Simulation summary

We ran AM05 on Sb5BP6 (C2/m) and found that its density of states within about 0.4 eV of the Fermi level is 0.274 states/eV per atom.